{"compound": "Al1 O6 Y3", "space_group": "R3", "method": "DFT-PBEsol", "remark": "doubtful", "hole mass (harmonic mean over directions) [m_e]": 2.121}
{"compound": "As3 Ga5 In1 P3", "space_group": "P31m", "method": "DFT-PBE", "hole mass (harmonic mean over directions) [m_e]": 0.110, "shear modulus (Hill average) [GPa]": 40.92, "Young's modulus (Hill average) [GPa]": 101.5, "highest zone-centre vibration of the computed cell [cm⁻¹]": 332.1, "energy of mixing from In2PAs and Ga2PAs in the P3m1 structure [meV/atom]": 15.72, "Poisson's ratio (Hill average)": 0.240}
{"compound": "3R-MoSe2", "space_group": "R3m", "system": "sheet, 4 layers", "method": "r2SCAN+rVV10", "hole mass (harmonic mean over directions) [m_e]": 0.956}
{"compound": "Al4 Ga1 In1 N6", "space_group": "P1", "method": "DFT-PBEsol", "hole mass (harmonic mean over directions) [m_e]": 0.712, "energy of mixing from InGa5N6 and InAl5N6 in the R3 structure [meV/atom]": -1.658}